formula	space group	case	functional	remark	result
cubic cobalt silicide CoSi2	Fm-3m	off-center Mo on Co's site	r2SCAN + defect scattering theory	not checked against measurements	residual resistivity in the dilute limit 22.1 μΩ cm per at.%
crystalline InGaZnO4 (R3m) at a substitutional Sb doping level of 1.4×10²¹/cm³ (Zn-site fraction 11.1%)	-	crystal with Ga and Zn in separate layers, periodic array of neutral dopants, at the undoped r2SCAN lattice, no spin-orbit coupling	TASK on r2SCAN geometries	the same calculation in HSE06 missed its lab check	calculated change in the band gap on doping (between the host-like band edges) 0.514 eV
GaMe2(OiPr) adsorbed on α-cristobalite SiO2(101) with 4.9 single silanols per nm²	-	coverage 0.61 per nm², intact	HSE06-D3//r2SCAN+rVV10	the same calculation in r2SCAN+rVV10 missed its lab check; counts from the monomer, though the vapour can be largely dimers	adsorption energy (negative if bound) -1.43 eV
a free-standing (112) film of 6 cation layers cut from anatase (I41/amd) TiO2	-	with 1 H2O taken up on each face per 29 Å² cell	one-shot HSE06 on r2SCAN+rVV10 orbitals and geometries	not checked against measurements; sensitive to the arrangement of H; the k-mesh can miss a band edge	ionisation energy (mean of both faces) 8.02 eV
+2 charged peroxide defect (self-trapped holes) in amorphous InGaZnO4 with a low density of 4.75 g cm⁻³	-	on atoms within a few Å of an O site at the top of the valence band, originally bonded to Ga at 1.85 Å, Zn at 1.99 Å, In at 2.07 Å	r2SCAN	a learned potential made the glass; not checked against measurements, and a related check on crystals missed; one site in one model; the holes would rather be in the valence band	transition level below conduction band (+2/0) 1.71 eV; transition level above valence band (+2/0) -0.63 eV
Cl substituting for Ti at the coincidence interface of C54 TiSi2(001) with Ru(0001)	-	substituting on the most open Ti site, one solute atom per 0.79 nm², matched at 1:3 surface cells, rotated by 29.9°, Ru strained by 2% and 1.4%, with a the shortest axis and c the longest	r2SCAN	not checked against measurements; an idealized interface, with no sites tried inside the Ru	segregation energy from a substitutional site in bulk TiSi2 (negative if bound) -0.68 eV
amorphous In-Ga oxide (In:Ga = 1:5)	-	Ga atom (neighbours O at 1.92, 1.98, 1.99 and 2.02 Å; H at 1.61 Å; nearest metal Ga at 2.90 Å; 1.61 Å from the defect) at an O vacancy holding one H (charge -1; as H on metal; the missing O was bonded to 3 Ga; nearest metals Ga at 1.9 Å, Ga at 2.0 Å, Ga at 2.6 Å, Ga at 3.2 Å and Ga at 3.4 Å)	r2SCAN	such values missed their lab check; a learned potential made the glass; metals trap two of the electrons, and in HSE06 such forms are almost never as stable as charge +1; the sign means little, as η is near 1	quadrupole coupling C_Q of ⁷¹Ga 22.6 MHz; field-gradient asymmetry η 0.94
P-substituted Al(111) (one host atom replaced in the top layer)	-	-	rev-vdW-DF2	this method missed its lab check on pure metals	substitution energy (P taken from gaseous PH3 minus 3/2 H2, Al returned to solid Al) -0.26 eV; segregation energy (from the like site 4.7 Å deep, negative if this site is favored) -0.33 eV
an isolated pair of neutral Cu and Sb atoms	-	lowest electronic state found, positive if the Sb end is positive	scalar-relativistic r2SCAN	-	dipole moment (0.7 Å apart) -1.19 D; dipole moment (0.8 Å apart) -0.13 D; dipole moment (0.9 Å apart) -0.86 D; dipole moment (1 Å apart) -1.67 D; dipole moment (1.1 Å apart) 0.31 D; dipole moment (1.2 Å apart) 0.12 D
an interstitial N2 molecule in amorphous In-Ga-Zn oxide (In:Ga:Zn = 1:4:1)	-	at a site beside a void where it rests at charge 0 as an N2 molecule, with N bonded to no metal, and N bonded to no metal, Fermi level at the conduction band minimum, against N2 gas	HISS	a learned potential made the glass; not checked against measurements; without dispersion; one site in one model	formation energy (charge 0) 0.58 eV
a-MoO3 with 4.1 OH/nm² (Mo native oxide model)	-	reaction MoCl5 → MoCl4* + Cl* at a full inhibitor layer of 3-hexyne (bound by hexyne + H* → C6H11*; 2.7 per nm²), less one molecule per cell,, 1.46 nm² cell, gas at 10 Pa	transition-state theory on r2SCAN+rVV10	not checked against measurements; one patch of a glass that a learned potential made; the top may be a constrained point on the way into the layer; with estimated vibrations	log10 of the prefactor of the reaction from the adsorbed state in s⁻¹ (400 °C) 13.2; log10 of the rate constant of the reaction from the adsorbed state in s⁻¹ (400 °C) 10.3
gaseous Cu(OiPr)⁻	-	doublet, anion of: isopropoxocopper	ωB97X-D3(BJ)	-	Hirshfeld charge on the Cu atom -0.33 e; Hirshfeld charge on the isopropoxo ligand -0.67 e; Hirshfeld spin population on the Cu atom 0.91; Hirshfeld spin population on the isopropoxo ligand 0.09
initially clean α-Al2O3(0001) surface with 0.7 O atoms per nm² each replaced by 2 Br	-	reaction O(surface) + Br2(g) → 2 Br(surface) + 1/2 O2(g), 1.37 nm² cell	RPBE//r2SCAN+rVV10	not checked against measurements	mean reaction energy (from zero up to this coverage) -0.53 eV
crystalline InGaZnO4 (R3m) at a substitutional Hf doping level of 1.4×10²¹/cm³ (Zn-site fraction 11.1%)	-	crystal with Ga and Zn in separate layers, periodic array of neutral dopants, at the undoped r2SCAN lattice, no spin-orbit coupling	LAK on r2SCAN geometries	not checked against measurements	number of free electrons per dopant 2
freestanding (-101)-oriented monoclinic HfO2 (P21/c) thin film with a thickness of 8 cation layers	-	with 1 NH3 taken up on each face per 35 Å² cell	r2SCAN+rVV10	not checked against measurements; sensitive to the arrangement of H	mean bond length of NH2 bound to 1 cation (at the face with the higher vacuum level) 2.05 Å; mean Bader charge of NH2 bound to 1 cation (at the face with the higher vacuum level) -0.60 e; mean bond length of O bound to 3 cations (at the face with the higher vacuum level) 2.09 Å; mean Bader charge of O bound to 3 cations (at the face with the higher vacuum level) -1.31 e; mean bond length of OH bound to 2 cations (at the face with the higher vacuum level) 2.19 Å; mean Bader charge of OH bound to 2 cations (at the face with the higher vacuum level) -0.68 e
bare W(110)	-	reaction Hf(OiPr)4 → Hf(OiPr)3* + OiPr* (Hf(OiPr)4 = tetraisopropoxohafnium), 1.48 nm² cell	r2SCAN+rVV10	not checked against measurements	reaction energy (from the separated reactants to the adsorbed products, with the surface annealed) -3.89 eV
TaI5 adsorbed on Si-terminated TaSi2(10-12)	-	-	optB88-vdW//rev-vdW-DF2	the same calculation in rev-vdW-DF2 missed its lab check; some starts fell apart, so it may be short-lived	adsorption energy (negative if bound) -2.61 eV; formation energy (against Ta(s), HI(g) and H2(g)) -6.31 eV
Br atom loss from gaseous CH2FBr to form CH2F	-	-	r2SCAN-D4//ωB97X-D3(BJ)	not checked against measurements	bond dissociation energy at 0 K 2.85 eV
cubic Ru-Al compound RuAl	Pm-3m	Rh atom occupying a Ru lattice site (Rh_{Ru})	r2SCAN	not checked against measurements	formation energy relative to that of Rh's most stable site (extreme Ru-rich limit, where a native defect costs no energy) 0.00 eV; formation energy relative to that of Rh's most stable site (extreme Al-rich limit, where a native defect costs no energy) 0.00 eV; formation energy relative to that of Rh's most stable site (chemical potentials midway between their two extremes) 0.00 eV
a-InGaZnO (In:Ga:Zn = 2:1:1)	-	O atom (bonded to 2 In and 1 Ga; 2.56 Å from the defect) at an O vacancy holding two H (charge 0; as two H on metals; the missing O was bonded to 1 In, 1 Ga and 2 Zn; nearest metals In at 1.9 Å, Ga at 2.0 Å, Zn at 2.1 Å, Zn at 2.2 Å and Zn at 3.6 Å)	LAK on r2SCAN geometries	such values missed their lab check; a learned potential made the glass; the sign means little, as η is near 1	quadrupole coupling C_Q of ¹⁷O 3.68 MHz
monocation [Fe(C2H4NO2)2(H2O)2]⁺ in water solution	-	octahedral, sextet, ligand bound by 2 amine N and 2 carboxyl O; ligand, in any protonation state: glycinate	B3LYP-D4/C-PCM with no outer waters	-	O-H bond length of the most positive H 0.973 Å; zero-point energy 499.1 kJ/mol; coordination number of Fe 6
NbAs	I41md	free-standing 0.43 nm diameter [110] nanowire, 4 atoms per repeat, as Nb2As2	r2SCAN	magnetic here, unlike the bulk, perhaps spuriously	largest atomic magnetic moment 1.24 μB; lowest atomic magnetic moment (negative if opposed to the largest) -0.82 μB; net sum of the atomic magnetic moments (per 4-atom cell) 0.40 μB
Cl atom loss from gaseous B2Cl4 to form BCl2BCl	-	parent molecule: diboron tetrachloride	ωB97M-V//ωB97X-D3(BJ)	not checked against measurements	bond dissociation energy at 0 K 4.74 eV
C	Fd-3m	F on C's site, neutral, 1 unpaired electron, 1e20 defects/cm³	r2SCAN + T-matrix and Boltzmann transport	this method missed its lab check; leaves out scattering by the defect's spin or reorientation	mean phonon-defect scattering rate (4 THz) 0.54 ns⁻¹; mean phonon-defect scattering rate (6 THz) 3.7 ns⁻¹; mean phonon-defect scattering rate (8 THz) 34 ns⁻¹; mean phonon-defect scattering rate (12 THz) 160 ns⁻¹; mean phonon-defect scattering rate (16 THz) 130 ns⁻¹; mean phonon-defect scattering rate (24 THz) 120 ns⁻¹